{"compound": "Cs2Ge2BrCl5", "space_group": "Cm, No. 8", "method": "r2SCAN", "mean distance from the Ge site to its 6 nearest neighbours [Å]": 2.794}
{"compound": "Rb2Li2GeO4", "space_group": "C2/m", "method": "r2SCAN", "mean distance from the Ge site to its 6 nearest neighbours [Å]": 2.003}
{"compound": "Cd2GeO4", "space_group": "C2/m, No. 12", "method": "HSE06", "mean distance from the Ge site to its 6 nearest neighbours [Å]": 1.943}
{"compound": "BaGeAs2O8", "space_group": "C2/m, No. 12", "method": "HSE06", "mean distance from the Ge site to its 6 nearest neighbours [Å]": 1.879}